(311)-oriented PtK2 surface (#225), 11.3 Å thick film by HSE06 => mean distance to the nearest neighbour 3.103 Å, distance between the film's outermost nuclei 10.05 Å, shortest distance between two atoms 2.924 Å
ZnSiO3 (R3m), (11-20) surface, 11.0 Å film by r²SCAN => mean distance to the nearest neighbour 1.748 Å, distance between the film's outermost nuclei 10.56 Å, shortest distance between two atoms 1.595 Å
InAl4PSb4 (I-4), (100) surface, 9.6 Å film by r²SCAN => mean distance to the nearest neighbour 2.592 Å, distance between the film's outermost nuclei 8.827 Å, shortest distance between two atoms 2.393 Å
PdCrP, (10-10) film, t ≈ 11 Å, outermost Cr atoms replaced with Mn by PBEsol => mean distance to the nearest neighbour 2.379 Å, height between the outermost atoms 9.351 Å, distance from a replaced site to the nearest atom of the rest of the film 2.381 Å
(10-10)-oriented NiCoAs surface (#189), 5.2 Å thick film by r²SCAN => mean distance to the nearest neighbour 2.300 Å, distance between the film's outermost nuclei 3.652 Å, shortest distance between two atoms 2.285 Å
(100)-oriented CoGe surface (#62), 13.4 Å thick film by r²SCAN => mean distance to the nearest neighbour 2.378 Å, distance between the film's outermost nuclei 13.08 Å, shortest distance between two atoms 2.339 Å
(110)-oriented HgCu2GeSe2Te2 surface (#42), 11.9 Å thick film by r²SCAN => mean distance to the nearest neighbour 2.455 Å, distance between the film's outermost nuclei 11.60 Å, shortest distance between two atoms 2.333 Å
(110)-oriented TaTi2Ge surface (#123), 4.7 Å thick film by r²SCAN => mean distance to the nearest neighbour 2.692 Å, distance between the film's outermost nuclei 2.841 Å, shortest distance between two atoms 2.663 Å
(11-20)-oriented BiY2Te surface (#166), 6.6 Å thick film by r²SCAN => mean distance to the nearest neighbour 3.042 Å, distance between the film's outermost nuclei 4.917 Å, shortest distance between two atoms 2.935 Å
GaNi4Pt4, (100) film, thickness: approx. 8 Å, indexing: ordered cell, substitution: Fe for outermost Ni by PBEsol => mean distance to the nearest neighbour 2.488 Å, height between the outermost atoms 6.672 Å, distance from a replaced site to the nearest atom of the rest of the film 2.446 Å
(11-20)-oriented Al3NiCo3 surface (#160), 6.6 Å thick film by PBEsol => mean distance to the nearest neighbour 2.358 Å, distance between the film's outermost nuclei 5.820 Å, shortest distance between two atoms 2.287 Å
(11-20)-oriented In2PdIrMg4 surface (#187), 6.9 Å thick film by r²SCAN => mean distance to the nearest neighbour 2.680 Å, distance between the film's outermost nuclei 5.091 Å, shortest distance between two atoms 2.584 Å